La4 Sb1 Te3 (#139) was studied in r²SCAN+rVV10, where its states at the Fermi level equals 0.55 per eV per atom.

Within DFT-r2SCAN, Pt1 Rh5 (#38) is found to have a resistivity times mean free path along worst axis of 5.81 ×10⁻¹⁶ Ω m² and a spin polarisation of current of -6 %.

Within DFT-r2SCAN, V3 W1 (#71) is found to have an absorption of a small sphere in water (400 to 700 nm) of 11 μm²/μm³ and an absorption of a small sphere in water (700 to 1350 nm) of 5.2 μm²/μm³.

Within r²SCAN+rVV10, Bi1 Ca1 Cl6 Li1 (#163) is found to have a field gradient Vzz (Li) of 0.00 ×10²¹ V/m², a field gradient Vzz (Ca) of 0.51 ×10²¹ V/m², a field gradient's asymmetry (Ca) of 0.00, a quadrupole coupling size (Ca) of 0.507 MHz, a highest NQR line (Ca) of 0.109 MHz and a field gradient Vzz (Bi) of 3.98 ×10²¹ V/m².

A15 Mo3Ir was studied in DFT-r2SCAN, where its plasma frequency equals 4.42 eV, its rms Fermi velocity equals 3.24 ×10⁵ m/s and its resistivity times mean free path equals 9.10 ×10⁻¹⁶ Ω m².

Within DFT-r2SCAN, CeHgV2O8 (I-4m2) is found to have an electron density of states mass of 46 m_e, an effective density of conduction states at 300 K of 7.9e+21 per cm³, a distance to the next conduction band of 0.00 eV, a hole mass of 6.5 m_e, a hole density of states mass of 16 m_e and an effective density of valence states at 300 K of 1.6e+21 per cm³.

Within r²SCAN+rVV10, K3LuAs2 (Ibam) is found to have a volume of 34.7 Å³ per atom.

Au7GaBi2 (P-4m2) was studied in DFT-r2SCAN, where its width of hyperbolic range equals 0.00 eV and its mean interband ε2 from 800 to 2500 nm equals 67.

Within r²SCAN+rVV10, C14H10ClNO3S (#2) is found to have an electron density of states mass of 12 m_e, an effective density of conduction states at 300 K of 1e+21 per cm³, a distance to the next conduction band of 0.01 eV, a hole mass of 5.1 m_e, a hole density of states mass of 5.1 m_e and an effective density of valence states at 300 K of 2.9e+20 per cm³.

Within r²SCAN shifted to the HSE06 gap, F1 K1 Mo2 O6 (#15) is found to have an onset of direct absorption at 1 per μm of 4.28 eV, a calculated onset above band gap of 0.07 eV, an onset of direct absorption at 10 per μm of 4.43 eV, a direct absorption at 589 nm of 0.00 per μm and an efficiency of an ideal solar cell 0.5 μm thick by direct absorption of 0.0 %.

Within DFT-r2SCAN, Ca3 Pd2 Rh1 (#65) is found to have a plasma frequency of 4.11 eV, a rms Fermi velocity of 6.00 ×10⁵ m/s, a resistivity times mean free path of 19.0 ×10⁻¹⁶ Ω m², a lowest plasma frequency of 3.82 eV, a highest plasma frequency of 4.61 eV and a resistivity times mean free path along best axis of 14.3 ×10⁻¹⁶ Ω m².

Within r²SCAN+U, Fe4 Mg3 O24 V6 (#2) is found to have a distance to the next valence band of its spin of 0.03 eV.